DD-RSH-CAM predicts that ScGa2AlN4 (space group I-4) has a theoretical lowest direct bandgap of 4.872 eV.
DFT (PBEsol) predicts that rhombohedral MgN₃O₆Rb (space group R3, no. 146) has a static dielectric constant κ of 7.1.